Simulation summary

[HSE06] α-quartz SiO2 in P3221, S on O's site next to Zr on Si's site, charge +1, spin 1/2, about C1 symmetry, nucleus: Si with 3 O at 1.60 Å and 1 S at 2.13 Å, 2.13 Å from the atom with the most spin (remark: the isotropic part lacks core polarization): principal ²⁹Si hyperfine value (smallest in size) = 25.6 MHz, principal ²⁹Si hyperfine value (middle in size) = 26.3 MHz, principal ²⁹Si hyperfine value (largest in size) = 27.6 MHz